DFT results

Ga2S2Te in No. 109 by r2SCAN+D3(BJ)-ATM -> computed band gap 2.48 eV
zinc-blende MgSe in F-43m, +2.4% shear strain between [001] and [110] by SCAN0 -> computed band gap 4.57 eV [observed: unstrained MgSe (zinc blende, F-43m): band gap 4.05 eV (300 K)]
cadmoselite (cadmium selenide), (0001)-plane biaxial strain: -1% by TASK -> computed band gap 2.06 eV [observed: unstrained CdSe (P63mc): band gap 1.74 eV (300 K)]
Rb2KInBr4 in P2/m, +1% uniaxial strain along [001] by r2SCAN -> computed band gap 3.44 eV